First-principles data

Within HSE06+D3(BJ), Ti2HfTe6 (P-31m) (-2% biaxial strain in the (0001) plane) is found to have a density of states within about 0.2 eV of the Fermi level of 0.302 states/eV per atom and a mean in-plane stress, positive in tension of -2.185 GPa.
Within MS2, hexagonal close-packed Al (+1.6% uniaxial strain along [0001], other dimensions held) is found to have a density of states within about 0.2 eV of the Fermi level of 0.409 states/eV per atom, a mean Fermi velocity of 15.43 10⁵ m/s and a uniaxial stress, positive in tension of 1.710 GPa.
In2BiSe (R-3m) (on the lattice of In2BiTe) was studied in r2SCAN meta-GGA, where its density of states within about 0.2 eV of the Fermi level equals 0.424 states/eV per atom and its mean Fermi velocity equals 8.104 10⁵ m/s.
Within r2SCAN meta-GGA, Pb2Mg4BaSi (P4/mmm) is found to have a density of states within about 0.2 eV of the Fermi level of 0.238 states/eV per atom.
Within HISS, TiAl2 (Pmmn) is found to have a density of states within about 0.2 eV of the Fermi level of 0.403 states/eV per atom.
Measurements on GaNi2Mn (Fm-3m) find an ordered moment of 2.27 μB (for Mn, 230 K, Mn on Mn site). GaNi2Mn (P4/mmm) (on the lattice of MnIr2Ga) was studied in BLYP, where its density of states within about 0.2 eV of the Fermi level equals 0.663 states/eV per atom, its mean Fermi velocity equals 3.624 10⁵ m/s, its spin polarisation near the Fermi level equals -37.43 % and its largest spin moment on one atom equals 3.617 μB.
Within rVV10, Nb3Se2Te4 (P3m1) is found to have a density of states within about 0.2 eV of the Fermi level of 1.093 states/eV per atom.
LaAl2Ca (Fm-3m) was studied in LDA (VWN), where its density of states within about 0.2 eV of the Fermi level equals 0.750 states/eV per atom and its mean Fermi velocity equals 4.270 10⁵ m/s.
Within HSE06 hybrid DFT, SnNi2Au (P4/mmm) is found to have a density of states within about 0.2 eV of the Fermi level of 0.306 states/eV per atom, a mean Fermi velocity of 6.735 10⁵ m/s, a shear modulus (Hill average) of 48.47 GPa, a Young's modulus (Hill average) of 132.3 GPa, an elastic constant C11 of 253.9 GPa and an elastic constant C12 of 84.48 GPa.
Within HSE12s+SOC, PtAgCaGe2 (I-4m2) is found to have a density of states within about 0.2 eV of the Fermi level of 0.362 states/eV per atom.
Al2Cu2PtIrZr2 (P-4m2) was studied in HISS, where its density of states within about 0.2 eV of the Fermi level equals 0.436 states/eV per atom.
Within SCAN, GaZn2Mo (P4/mmm) is found to have a density of states within about 0.2 eV of the Fermi level of 0.568 states/eV per atom and a mean Fermi velocity of 3.770 10⁵ m/s.
NiRh2Mo3 (P-6m2) was studied in DFT (PBEsol), where its density of states within about 0.2 eV of the Fermi level equals 0.927 states/eV per atom.
Within r2SCAN meta-GGA, NiPdGe (P4/nmm) (-1.5% biaxial strain in the (110) plane) is found to have a density of states within about 0.2 eV of the Fermi level of 0.162 states/eV per atom, an energy relative to the unstrained cell of 6.304 meV/atom and a mean in-plane stress, positive in tension of -5.107 GPa.
Within HSE06+D3(BJ), 1T-VSe2 (P-3m1) (remark: doubtful: the cells may be in different spin or electronic states, so their differences needn't come from the stated change) is found to have a density of states within about 0.2 eV of the Fermi level of 0.198 states/eV per atom, a spin polarisation near the Fermi level of 77.22 % and a largest spin moment on one atom of 1.282 μB.
Within HSE06 hybrid DFT, Heusler AlPd2Zr is found to have a density of states within about 0.2 eV of the Fermi level of 0.544 states/eV per atom and a mean Fermi velocity of 4.937 10⁵ m/s.
Within HSE06 hybrid DFT, Zn3Si5 (R-3m) is found to have a density of states within about 0.2 eV of the Fermi level of 0.344 states/eV per atom.
PbSnTl2Se3 (Cm) (on the lattice of Tl2SnPbS3) was studied in DFT (PBEsol), where its density of states within about 0.2 eV of the Fermi level equals 0.061 states/eV per atom.
Within DFT (PBEsol), Ti2Hf2O (P4/mmm) is found to have a density of states within about 0.2 eV of the Fermi level of 0.861 states/eV per atom, a shear modulus (Hill average) of 76.94 GPa, a Young's modulus (Hill average) of 197.2 GPa, an elastic constant C11 of 207.8 GPa, an elastic constant C12 of 122.0 GPa and an elastic constant C13 of 107.4 GPa.
InPt2Sr2Si (P4mm) was studied in HSEsol+SOC, where its density of states within about 0.2 eV of the Fermi level equals 0.572 states/eV per atom.
Within HSE06 hybrid DFT, MoZrSe3Te (P3m1) (+3% shear strain between [1-100] and [0001]) is found to have a density of states within about 0.2 eV of the Fermi level of 0.233 states/eV per atom.
KAg2 (Imma) was studied in HISS, where its density of states within about 0.2 eV of the Fermi level equals 0.312 states/eV per atom.
CuPtTi4 (P4/mmm) (on the lattice of Ti4PtAg) was studied in BEEF-vdW, where its density of states within about 0.2 eV of the Fermi level equals 0.753 states/eV per atom.
Within r2SCAN meta-GGA, LaSiAl (P6_3/mmc) (on the lattice of LaGaAl) (remark: doubtful) is found to have a density of states within about 0.2 eV of the Fermi level of 0.307 states/eV per atom.
ZrTiPd (P4/nmm) (+1.6% biaxial strain in the (001) plane) was studied in optPBE-vdW, where its density of states within about 0.2 eV of the Fermi level equals 0.811 states/eV per atom, its energy relative to the unstrained cell equals 2.241 meV/atom and its mean in-plane stress, positive in tension equals 1.791 GPa.
CdAuNi2 (P4/mmm) (-1% uniaxial strain along [100]) was studied in DFT-LDA, where its density of states within about 0.2 eV of the Fermi level equals 0.820 states/eV per atom, its mean Fermi velocity equals 3.271 10⁵ m/s, its energy relative to the unstrained cell equals 0.342 meV/atom and its uniaxial stress, positive in tension equals -0.510 GPa.
AgPt8 (I4/mmm) was studied in r2SCAN meta-GGA, where its density of states within about 0.2 eV of the Fermi level equals 1.327 states/eV per atom.
Within r2SCAN meta-GGA, SnMo5 (Cmmm) is found to have a density of states within about 0.2 eV of the Fermi level of 0.850 states/eV per atom, a Drude plasma energy (mean over directions) of 4.677 eV and a resistivity times mean free path, ρλ (mean over directions) of 9.324 10⁻¹⁶ Ω m².
CuAg2Mo2 (I4mm) (+2.4% uniaxial strain along [001]) was studied in DFT-LDA, where its density of states within about 0.2 eV of the Fermi level equals 0.712 states/eV per atom.
Within WC, Ga3NiSr (I4mm) is found to have a density of states within about 0.2 eV of the Fermi level of 0.505 states/eV per atom.
Ta2Se (P4/nmm) was studied in DFT-LDA, where its density of states within about 0.2 eV of the Fermi level equals 0.591 states/eV per atom.
GaYLaGe (Amm2) was studied in DFT (PBEsol), where its density of states within about 0.2 eV of the Fermi level equals 0.804 states/eV per atom, its mean Fermi velocity equals 2.651 10⁵ m/s, its shear modulus (Hill average) equals 43.30 GPa, its Young's modulus (Hill average) equals 107.5 GPa, its Drude plasma energy (mean over directions) equals 3.015 eV and its resistivity times mean free path, ρλ (mean over directions) equals 17.64 10⁻¹⁶ Ω m².